c-diindium trioxide, C at the O position, charge +3, spin 1/2, about C1 symmetry, nucleus: In with 6 O at 2.13 to 2.20 Å, 6.4 Å from the atom with the most spin by DD-PBE0 on HSE06 geometries (remark: this charge is never the stable one; the isotropic part lacks core polarization) -> isotropic hyperfine coupling constant a_iso for ¹¹⁵In 67.3 MHz, ¹¹⁵In anisotropic HF coupling A_aniso (A∥ = A_iso + 2A_aniso) 2.02 MHz